{"formula": "ferroelectric orthorhombic hafnia", "case": "diffusion of the N_O-v_O complex, path: the lowest for long-range travel along one line, charge -1", "xc": "DFT-r2SCAN", "remark": "a change of spin could lower the barrier; a rival form or path lies close; not checked against measurements", "migration volume (positive if pressure raises the barrier) [Å³]": 2.7, "slope of the migration barrier with tensile biaxial strain in the (001) plane [meV/%]": 40, "slope of the migration barrier with tensile strain under uniaxial stress along [100] [meV/%]": 22}
{"formula": "diamond cubic silicon", "case": "F hopping between interstitial positions, path: the lowest for long-range travel, charge -1", "xc": "DFT-HSE06", "remark": "the same calculation in r2SCAN missed its lab check", "migration volume (positive if pressure raises the barrier) [Å³]": 0.7, "slope of the migration barrier with tensile biaxial strain in the (001) plane [meV/%]": -5, "slope of the migration barrier with tensile strain under uniaxial stress along [110] (minimum over orientations) [meV/%]": -40, "slope of the migration barrier with tensile strain under uniaxial stress along [110] (maximum over orientations) [meV/%]": 35}
{"formula": "bixbyite indium(III) oxide", "sg": "Ia-3", "case": "diffusion of the Zn_In-v_In complex, path: the lowest for long-range travel, charge -4", "xc": "DFT-HSE06", "remark": "the pair may not be bound; a rival form or path lies close; not checked against measurements", "migration volume (positive if pressure raises the barrier) [Å³]": 4.1, "slope of the migration barrier with tensile biaxial strain in the (001) plane (minimum over orientations) [meV/%]": -119, "slope of the migration barrier with tensile biaxial strain in the (001) plane (maximum over orientations) [meV/%]": 95, "slope of the migration barrier with tensile strain under uniaxial stress along [110] (minimum over orientations) [meV/%]": -77, "slope of the migration barrier with tensile strain under uniaxial stress along [110] (maximum over orientations) [meV/%]": 77}
{"formula": "zinc-blende gallium arsenide", "case": "H hopping between interstitial positions, path: the lowest for long-range travel, charge -1", "xc": "DFT-r2SCAN", "remark": "this method missed its lab check", "migration volume (positive if pressure raises the barrier) [Å³]": 0.2, "slope of the migration barrier with tensile biaxial strain in the (001) plane (minimum over orientations) [meV/%]": -118, "slope of the migration barrier with tensile biaxial strain in the (001) plane (maximum over orientations) [meV/%]": 57, "slope of the migration barrier with tensile strain under uniaxial stress along [110] (minimum over orientations) [meV/%]": -137, "slope of the migration barrier with tensile strain under uniaxial stress along [110] (maximum over orientations) [meV/%]": 28}
{"formula": "niobium (Nb)", "sg": "Im-3m", "case": "B hopping between interstitial positions, path: the lowest for long-range travel", "xc": "DFT-r2SCAN", "remark": "an unconfirmed saddle; the same calculation in PBEsol missed its lab check", "migration volume (positive if pressure raises the barrier) [Å³]": 0.3, "slope of the migration barrier with tensile biaxial strain in the (110) plane (minimum over orientations) [meV/%]": -48, "slope of the migration barrier with tensile biaxial strain in the (110) plane (maximum over orientations) [meV/%]": 91, "slope of the migration barrier with tensile strain under uniaxial stress along [100] (minimum over orientations) [meV/%]": -50, "slope of the migration barrier with tensile strain under uniaxial stress along [100] (maximum over orientations) [meV/%]": 97}
{"formula": "zinc-blende SiGe", "case": "Au hopping between interstitial positions, an ordered alloy, path: the lowest for long-range travel, charge -1", "xc": "DFT-HSE06", "remark": "a rival form or path lies close; not checked against measurements", "migration volume (positive if pressure raises the barrier) [Å³]": 0.1, "slope of the migration barrier with tensile biaxial strain in the (001) plane [meV/%]": 0, "slope of the migration barrier with tensile strain under uniaxial stress along [110] (minimum over orientations) [meV/%]": -59, "slope of the migration barrier with tensile strain under uniaxial stress along [110] (maximum over orientations) [meV/%]": 59}
{"formula": "InGaZnO4", "sg": "P2/m", "case": "S migration by the interstitial mechanism, with its cations ordered, path: the lowest for long-range travel along one line, charge 0", "xc": "DFT-HSE06", "remark": "a rival form or path lies close; not checked against measurements", "migration volume (positive if pressure raises the barrier) [Å³]": 1.9, "slope of the migration barrier with tensile biaxial strain in the (001) plane [meV/%]": 64, "slope of the migration barrier with tensile strain under uniaxial stress along [100] [meV/%]": 149}
{"formula": "MgO", "sg": "Fm-3m", "case": "Ni migration by the vacancy mechanism, path: the lowest for long-range travel, on Mg's site, paired with a vacancy of Mg, charge -2", "xc": "DFT-HSE06", "remark": "a rival form or path lies close; not checked against measurements", "migration volume (positive if pressure raises the barrier) [Å³]": 5.4}
{"formula": "diamond-cubic germanium", "sg": "Fd-3m", "case": "Ta hopping between interstitial positions, path: the lowest for long-range travel, charge +1", "xc": "DFT-r2SCAN", "remark": "this method missed its lab check", "migration volume (positive if pressure raises the barrier) [Å³]": 16.2, "slope of the migration barrier with tensile biaxial strain in the (001) plane (minimum over orientations) [meV/%]": -116, "slope of the migration barrier with tensile biaxial strain in the (001) plane (maximum over orientations) [meV/%]": -84, "slope of the migration barrier with tensile strain under uniaxial stress along [110] (minimum over orientations) [meV/%]": -105, "slope of the migration barrier with tensile strain under uniaxial stress along [110] (maximum over orientations) [meV/%]": -9}
{"formula": "HZO (HfZrO₄)", "sg": "Pc", "case": "Pt hopping between interstitial positions, an ordered alloy, path: the lowest for long-range travel along one line, charge +2", "xc": "DFT-PBEsol", "remark": "a rival form or path lies close; not checked against measurements", "migration volume (positive if pressure raises the barrier) [Å³]": 4.9, "slope of the migration barrier with tensile biaxial strain in the (001) plane [meV/%]": 14, "slope of the migration barrier with tensile strain under uniaxial stress along [100] [meV/%]": 47}
{"formula": "hcp ruthenium", "case": "C hopping between interstitial positions, path: the lowest for long-range travel along one line", "xc": "DFT-PBEsol", "remark": "a rival form or path lies close; this method missed its lab check", "migration volume (positive if pressure raises the barrier) [Å³]": 2.1, "slope of the migration barrier with tensile biaxial strain in the (001) plane [meV/%]": -275, "slope of the migration barrier with tensile strain under uniaxial stress along [100] [meV/%]": -101}
{"formula": "Cu", "sg": "Fm-3m", "case": "In migration by the vacancy mechanism, path: the lowest for long-range travel, on Cu's site, paired with a vacancy of Cu", "xc": "DFT-PBEsol", "remark": "this method missed its lab check", "migration volume (positive if pressure raises the barrier) [Å³]": 1.7, "slope of the migration barrier with tensile biaxial strain in the (111) plane (minimum over orientations) [meV/%]": -29, "slope of the migration barrier with tensile biaxial strain in the (111) plane (maximum over orientations) [meV/%]": -17, "slope of the migration barrier with tensile strain under uniaxial stress along [100] (minimum over orientations) [meV/%]": -64, "slope of the migration barrier with tensile strain under uniaxial stress along [100] (maximum over orientations) [meV/%]": 37}
{"formula": "wurtzite gallium nitride", "case": "diffusion of the S_N-v_N complex, path: the lowest for long-range travel within one plane, charge +2", "xc": "DFT-r2SCAN", "remark": "the pair may not be bound; a rival form or path lies close; not checked against measurements", "migration volume (positive if pressure raises the barrier) [Å³]": 2.6, "slope of the migration barrier with tensile biaxial strain in the (001) plane [meV/%]": -110, "slope of the migration barrier with tensile strain under uniaxial stress along [100] (minimum over orientations) [meV/%]": -106, "slope of the migration barrier with tensile strain under uniaxial stress along [100] (maximum over orientations) [meV/%]": 64}
{"formula": "body-centered cubic tantalum", "case": "F hopping between interstitial positions, path: the lowest for long-range travel", "xc": "RPBE", "remark": "the same calculation in PBEsol missed its lab check", "migration volume (positive if pressure raises the barrier) [Å³]": 1.5, "slope of the migration barrier with tensile biaxial strain in the (110) plane (minimum over orientations) [meV/%]": -24, "slope of the migration barrier with tensile biaxial strain in the (110) plane (maximum over orientations) [meV/%]": -4, "slope of the migration barrier with tensile strain under uniaxial stress along [100] (minimum over orientations) [meV/%]": -13, "slope of the migration barrier with tensile strain under uniaxial stress along [100] (maximum over orientations) [meV/%]": 14}
{"formula": "face-centered cubic silver", "case": "diffusion of the Ni_Ag-v_Ag complex, path: the lowest for long-range travel", "xc": "DFT-PBEsol", "remark": "a rival form or path lies close; this method missed its lab check", "migration volume (positive if pressure raises the barrier) [Å³]": 3.2, "slope of the migration barrier with tensile biaxial strain in the (111) plane (minimum over orientations) [meV/%]": -38, "slope of the migration barrier with tensile biaxial strain in the (111) plane (maximum over orientations) [meV/%]": -15, "slope of the migration barrier with tensile strain under uniaxial stress along [100] (minimum over orientations) [meV/%]": -53, "slope of the migration barrier with tensile strain under uniaxial stress along [100] (maximum over orientations) [meV/%]": 21}
{"formula": "B4 zinc oxide", "case": "Li hopping between interstitial positions, path: the lowest for long-range travel along one line, charge +1", "xc": "DFT-PBEsol", "remark": "a rival form or path lies close; not checked against measurements", "migration volume (positive if pressure raises the barrier) [Å³]": 1.2, "slope of the migration barrier with tensile biaxial strain in the (001) plane [meV/%]": -49, "slope of the migration barrier with tensile strain under uniaxial stress along [100] [meV/%]": -13}